SnMgSeTe [P63mc] by hybrid DFT (HSE06) → theoretical smallest direct gap 1.726 eV, hole mass (harmonic mean over directions) 0.438 m_e
C10H8I2N2Ni [C2/c], on the lattice of C10H8I2N2Pt by hybrid DFT (HSE06) → theoretical smallest direct gap 2.346 eV, hole mass (harmonic mean over directions) 2.720 m_e
W2S3Se [Cm], -1.2% biaxial strain in the (100) plane by rev-vdW-DF2 → theoretical smallest direct gap 1.439 eV
CdBaO$_2$ [P3$_1$21] by DFT (PBEsol) → theoretical smallest direct gap 1.681 eV
HgAuCsTe$_2$ [Cmme] by WC → theoretical smallest direct gap 1.064 eV
C$_4$H$_2$N$_{10}$O$_7$ [Pc], at 3 GPa by rVV10 → theoretical smallest direct gap 2.093 eV
Cd$_2$Hg$_2$S$_3$Te [Cm], in the unit cell of Hg$_2$Zn$_2$S$_3$Te by TM (remark: doubtful: the gap is so narrow that the bands may be crossed or inverted) → theoretical smallest direct gap 0.061 eV
C4H6 [C2/m], -2.25% biaxial strain in the (001) plane by HISS → theoretical smallest direct gap 6.756 eV